First-principles data

trigonal Cd2ZnTe3 in P3m1, trigonal by MACE-MPA-0 (machine-learned potential) -> elastic constant C44 11.45 GPa, Poisson's ratio (Hill average) 0.336, longitudinal speed of sound in a polycrystal 3.192 km/s, transverse speed of sound in a polycrystal 1.587 km/s, elastic Debye temperature 163.1 K
tetragonal Hf2ZrSiO8 in I-4m2, tetragonal, (001) plane strained biaxially by -0.75% by PBEsol (remark: doubtful) -> longest distance from O to its first shell of neighbours 2.041 Å